DFT results

MoWSi4 (Cmmm, No. 65) was studied in r2SCAN (remark: doubtful: it includes the strain energy of another functional's geometry), where its mixing energy relative to WSi2 and MoSi2 in the I4/mmm structure equals -1.774 meV atom⁻¹.